Simulation summary

a-SiO2 slab with 4.1 surface OH per nm², reaction [C4H12NSi]* + CoCp(CO)2 → [C4H12NSi]Co(C5H5)(CO)* + CO (CoCp(CO)2 = dicarbonyl(cyclopentadienyl)cobalt) at a full inhibitor layer of bis(dimethylamino)dimethylsilane (bound by SiMe2(NMe2)2 + H* → SiC4H12N* + C2H7N; 2.1 per nm²), in-plane cell area 1.45 nm², pressure of the gas 10 Pa by transition-state theory on r2SCAN+rVV10 (remark: not checked against measurements; one patch of a glass that a learned potential made; the slab has a lower form; with estimated vibrations) => log10 of the net rate per site in s⁻¹, ignoring competing reactions (150 °C) -17.5, log10 of the net rate per site in s⁻¹, ignoring competing reactions (250 °C) -14.2, log10 of the net rate per site in s⁻¹, ignoring competing reactions (350 °C) -12.0
bare Cu(111) surface, reaction Ru(tmm)(CO)3 → Ru(tmm)(CO)2* + CO* (Ru(tmm)(CO)3 = tricarbonyl(trimethylenemethane)ruthenium) at a full inhibitor layer of butyltrihydroxysilane (bound by Si(nBu)(OH)3 → SiC4H11O3* + ½ H2; 5.4 per nm²), in-plane cell area 1.48 nm², pressure of the gas 10 Pa by transition-state theory on optB88-vdW//r2SCAN+rVV10 (remark: not checked against measurements; a surface atom is drawn up, over an unknown barrier; from a constrained structure, not a true saddle; its electronic state is in doubt; the final products' energy is unknown; the reference layer relaxed to a lower form; with estimated vibrations) => log10 of the net rate per site in s⁻¹, ignoring competing reactions (150 °C) -38.4, log10 of the net rate per site in s⁻¹, ignoring competing reactions (250 °C) -31.3, log10 of the net rate per site in s⁻¹, ignoring competing reactions (350 °C) -26.4
a-TiO2 slab with 4.1 surface OH per nm², reaction Ru(acac)2(CO)2 → Ru(acac)(CO)2* + acac* (Ru(acac)2(CO)2 = bis(acetylacetonato)dicarbonylruthenium), in-plane cell area 1.46 nm², pressure of the gas 10 Pa by transition-state theory on rev-vdW-DF2//r2SCAN+rVV10 (remark: this method missed its lab check on sticking probabilities; a lower, reacted state exists; one patch of a glass that a learned potential made; the product can fall back, so it assumes a further step that takes 1 s; the saddle may be that of another motion) => log10 of the net rate per site in s⁻¹, ignoring competing reactions (150 °C) -10.4, log10 of the net rate per site in s⁻¹, ignoring competing reactions (250 °C) -11.7, log10 of the net rate per site in s⁻¹, ignoring competing reactions (350 °C) -12.6, log10 of the net rate per site in s⁻¹, ignoring competing reactions (450 °C) -13.3
bare Ru(0001) surface, reaction Hf(NMe2)4 → C8H23HfN4* + H* (by C-H scission; Hf(NMe2)4 = tetrakis(dimethylamido)hafnium) at a full inhibitor layer of benzenethiol (bound by PhSH → C6H5S* + ½ H2; 1.9 per nm²), in-plane cell area 1.57 nm², pressure of the gas 10 Pa by transition-state theory on r2SCAN+rVV10 (remark: not checked against measurements; assumes that the H is carried off; the inhibitors move aside, over an unknown barrier; with estimated vibrations) => log10 of the net rate per site in s⁻¹, ignoring competing reactions (150 °C) -3.5, log10 of the net rate per site in s⁻¹, ignoring competing reactions (250 °C) -4.1, log10 of the net rate per site in s⁻¹, ignoring competing reactions (350 °C) -4.5
bare W(110) surface, reaction Hf(MeCp)2Me2 → Hf(MeCp)Me2* + MeCp* (Hf(MeCp)2Me2 = dimethylbis(methylcyclopentadienyl)hafnium) at a full inhibitor layer of bis(dimethylamino)dimethylsilane (bound by SiMe2(NMe2)2 → SiC4H12N* + C2H6N*; 1.3 per nm²), in-plane cell area 1.48 nm², pressure of the gas 10 Pa by transition-state theory on rev-vdW-DF2//r2SCAN+rVV10 (remark: not checked against measurements; from a constrained structure, not a true saddle; the final products' energy is unknown; the inhibitors move aside, over an unknown barrier; with estimated vibrations) => log10 of the net rate per site in s⁻¹, ignoring competing reactions (150 °C) -50.7, log10 of the net rate per site in s⁻¹, ignoring competing reactions (250 °C) -41.6, log10 of the net rate per site in s⁻¹, ignoring competing reactions (350 °C) -35.4
Si(100)-(2×1), with one H on each dimer atom, carrying the product of Si-H* + Ru(tmm)(CO)3 → Si-Ru(CO)3(tmm·H)*, reaction Ru(CO)3(tmm·H)* + H2 → RuH(CO)3* + tmm·H2, in-plane cell area 1.18 nm², pressure of the gas 10 Pa by transition-state theory on rev-vdW-DF2//r2SCAN+rVV10 (remark: not checked against measurements; the precursor's own reaction is doubtful) => log10 of the net rate per site in s⁻¹, ignoring competing reactions (150 °C) -11.0, log10 of the net rate per site in s⁻¹, ignoring competing reactions (250 °C) -8.2, log10 of the net rate per site in s⁻¹, ignoring competing reactions (350 °C) -6.4, log10 of the net rate per site in s⁻¹, ignoring competing reactions (450 °C) -5.0
clean TiN(100), reaction RuCpEt(CO)2 → Ru(C5H5)Et(CO)* + CO* (RuCpEt(CO)2 = dicarbonyl(cyclopentadienyl)(ethyl)ruthenium) at a full inhibitor layer of bis(dimethylamino)dimethylsilane (bound by SiMe2(NMe2)2 → SiC4H12N* + C2H6N*; 1.1 per nm²), in-plane cell area 1.78 nm², pressure of the gas 10 Pa by transition-state theory on optB88-vdW//r2SCAN+rVV10 (remark: not checked against measurements; from a constrained structure, not a true saddle; its electronic state is in doubt; the product can fall back, so it assumes a further step that takes 1 s; with estimated vibrations) => log10 of the net rate per site in s⁻¹, ignoring competing reactions (150 °C) -18.8, log10 of the net rate per site in s⁻¹, ignoring competing reactions (250 °C) -18.4, log10 of the net rate per site in s⁻¹, ignoring competing reactions (350 °C) -18.0
bare Pt(111) surface, reaction HfCl4 → HfCl3* + Cl* at a full inhibitor layer of butylphosphonic acid (bound by BuPO3H2 → PC4H10O3* + ½ H2; 4.8 per nm²), less one molecule per cell,, in-plane cell area 1.67 nm², pressure of the gas 10 Pa by transition-state theory on rev-vdW-DF2//r2SCAN+rVV10 (remark: not checked against measurements; an unconfirmed saddle; the product can fall back, so it assumes a further step that takes 1 s; the reference layer relaxed to a lower form; with estimated vibrations) => log10 of the net rate per site in s⁻¹, ignoring competing reactions (150 °C) -2.7, log10 of the net rate per site in s⁻¹, ignoring competing reactions (250 °C) -2.0, log10 of the net rate per site in s⁻¹, ignoring competing reactions (350 °C) -1.5
a-HfO2 slab with 6.7 surface OH per nm², reaction O-H* + Hf(OiPr)4 → O-Hf(OiPr)3* + iPrOH (Hf(OiPr)4 = tetraisopropoxohafnium) at a full inhibitor layer of aniline (bound by aniline + OH* → C6H6N* + H2O; 4.2 per nm²), in-plane cell area 1.19 nm², pressure of the gas 10 Pa by transition-state theory on rev-vdW-DF2//r2SCAN+rVV10 (remark: not checked against measurements; a surface atom is drawn up, over an unknown barrier; an unconfirmed saddle; crowded by its periodic images; one patch of a glass that a learned potential made; with estimated vibrations) => log10 of the net rate per site in s⁻¹, ignoring competing reactions (150 °C) -13.9, log10 of the net rate per site in s⁻¹, ignoring competing reactions (250 °C) -12.3, log10 of the net rate per site in s⁻¹, ignoring competing reactions (350 °C) -11.1
amorphous WO3 with 4.1 OH/nm² (model of the native oxide on W), reaction MoCl5 → MoCl4* + Cl* at a full inhibitor layer of ethanol (bound by EtOH + OH* → C2H5O* + H2O; 3.4 per nm²), in-plane cell area 1.46 nm², pressure of the gas 10 Pa by transition-state theory on r2SCAN+rVV10 (remark: not checked against measurements; one patch of a glass that a learned potential made; the product can fall back, so it assumes a further step that takes 1 s; with estimated vibrations) => log10 of the net rate per site in s⁻¹, ignoring competing reactions (250 °C) -2.9, log10 of the net rate per site in s⁻¹, ignoring competing reactions (400 °C) -5.3, log10 of the net rate per site in s⁻¹, ignoring competing reactions (550 °C) -6.7
H/Ge(100)-(2×1) at one H per dimer atom, reaction Ge-H* + MoCl5 → Ge-MoCl4* + HCl, in-plane cell area 1.28 nm², pressure of the gas 10 Pa by transition-state theory on r2SCAN+rVV10 (remark: this method missed its lab check on sticking probabilities; an electron probably moves on adsorption) => log10 of the net rate per site in s⁻¹, ignoring competing reactions (150 °C) 3.8, log10 of the net rate per site in s⁻¹, ignoring competing reactions (250 °C) 3.3, log10 of the net rate per site in s⁻¹, ignoring competing reactions (350 °C) 2.8, log10 of the net rate per site in s⁻¹, ignoring competing reactions (450 °C) 2.5
amorphous MoO3 with 4.1 OH per nm² (a model of molybdenum's native oxide), reaction O-[C4H12NSi]* + Ru(EtCp)2 → O-Ru(EtCp)* + [C4H12NSi]EtCp (Ru(EtCp)2 = bis(ethylcyclopentadienyl)ruthenium) at a full inhibitor layer of bis(dimethylamino)dimethylsilane (bound by SiMe2(NMe2)2 + H* → SiC4H12N* + C2H7N; 2.0 per nm²), less one molecule per cell,, 1.46 nm² cell, gas at 10 Pa by transition-state theory on rev-vdW-DF2//r2SCAN+rVV10 (remark: not checked against measurements; from a constrained structure, not a true saddle; its electronic state is in doubt; one patch of a glass that a learned potential made; the adsorbed precursor is ionized, so this holds only at about one per cell; with estimated vibrations) => log10 of the net rate per site in s⁻¹, ignoring competing reactions (150 °C) -31.7, log10 of the net rate per site in s⁻¹, ignoring competing reactions (250 °C) -25.8, log10 of the net rate per site in s⁻¹, ignoring competing reactions (350 °C) -21.8
bare C54 TiSi2(001) surface, reaction HfCp(OMe)3 → C8H13HfO3* + H* (by C-H scission; HfCp(OMe)3 = (cyclopentadienyl)trimethoxohafnium), in-plane cell area 1.57 nm², pressure of the gas 10 Pa by transition-state theory on rev-vdW-DF2//r2SCAN+rVV10 (remark: this method missed its lab check on sticking probabilities; assumes that the H is carried off; other bonds change too; the slab has a lower form) => log10 of the net rate per site in s⁻¹, ignoring competing reactions (150 °C) 3.7, log10 of the net rate per site in s⁻¹, ignoring competing reactions (250 °C) 4.1, log10 of the net rate per site in s⁻¹, ignoring competing reactions (350 °C) 4.1, log10 of the net rate per site in s⁻¹, ignoring competing reactions (450 °C) 4.0
a-Al2O3 slab with 7.2 surface OH per nm², reaction [C4H10O3P]* + Mo(PhEt)2 → [C4H10O3P]Mo(PhEt)* + PhEt (Mo(PhEt)2 = bis(ethylbenzene)molybdenum) at a full inhibitor layer of butylphosphonic acid (bound by BuPO3H2 + OH* → PC4H10O3* + H2O; 5.4 per nm²), less one molecule per cell,, in-plane cell area 1.11 nm², pressure of the gas 10 Pa by transition-state theory on optB88-vdW//r2SCAN+rVV10 (remark: not checked against measurements; crowded by its periodic images; from a constrained structure, not a true saddle; one patch of a glass that a learned potential made; the products lie above the transition state; the reference layer relaxed to a lower form; the separated products may be too high; the slab has a lower form; with estimated vibrations) => log10 of the net rate per site in s⁻¹, ignoring competing reactions (150 °C) -20.3, log10 of the net rate per site in s⁻¹, ignoring competing reactions (250 °C) -15.7, log10 of the net rate per site in s⁻¹, ignoring competing reactions (350 °C) -13.3
hydroxylated rutile SnO2(110), with 4.7 terminal OH and 4.7 bridging OH per nm², reaction O-[C3H9Si]* + HfCl4 → O-HfCl3* + [C3H9Si]Cl at a full inhibitor layer of (dimethylamino)trimethylsilane (bound by SiMe3(NMe2) + H* → SiC3H9* + C2H7N; 2.3 per nm²), less one molecule per cell,, 1.29 nm² cell, gas at 10 Pa by transition-state theory on optB88-vdW//r2SCAN+rVV10 (remark: not checked against measurements; from a constrained structure, not a true saddle; sensitive to the slab's thickness; with estimated vibrations) => log10 of the net rate per site in s⁻¹, ignoring competing reactions (150 °C) -18.0, log10 of the net rate per site in s⁻¹, ignoring competing reactions (250 °C) -12.1, log10 of the net rate per site in s⁻¹, ignoring competing reactions (350 °C) -8.3